Task: estimate the DFT (PBEsol) result for VTiCN [P4/mmm].
Answer: θ_D^el 954.6 K

Q: What does DFT-LDA give for sodium bismuth titanate [P4mm] (biaxially strained by +0.5% in the (001) plane) (remark: doubtful)?
A: The hole conductivity effective mass (directional harmonic mean) is 1.556 m_0.

Q: What does DFT (PBEsol) give for Ta2CS [Amm2] (biaxially strained by +1.6% in the (001) plane)?
A: The cell volume per atom is 14.4 Å3/atom.

Task: estimate the DFT (PBEsol) result for LiPd2FeO4 [C2/m] (biaxially strained by +3% in the (010) plane).
Answer: cell volume per atom 10.5 Å3/atom

Task: estimate the DFT (PBE) result for TaSiC2 [Pm].
Answer: mean density of states in a window of roughly ±0.4 eV centred on E_F 0.351 states/eV per atom

Task: estimate the DFT (PBEsol) result for γ-germanium nitride (under uniaxial strain of +1.5% in the [001] direction).
Answer: cell volume per atom 10.1 Å3/atom

Task: estimate the MACE-MPA-0 (machine-learned potential) result for ScCu2InO4 [C2/m] (biaxially strained by -2.25% in the (001) plane).
Answer: energy relative to the unstrained structure 9.416 meV atom⁻¹ and half-trace of the in-plane stress tensor (compression negative) -4.814 GPa

Q: What does DFT (PBEsol) give for Sr2MnMoO6 [Fm-3m] (at 4.5 gigapascals) (remark: doubtful)?
A: The net spin moment is 0.18 μB/atom.